First-principles data

crystal	space group	case	functional	remark	near-Fermi-level density of states (DOS, window half-width ≈ 0.4 eV) [states/eV per atom]
A15 Nb$_3$Te	-	arsenic at the niobium position (As$_{Nb}$), 2.08% As	HISS	doubtful: the cell isn't fully relaxed	0.409
Pt$_5$S$_5$Se$_4$Te	P3m1	-	r2SCAN+D3(BJ)	-	0.232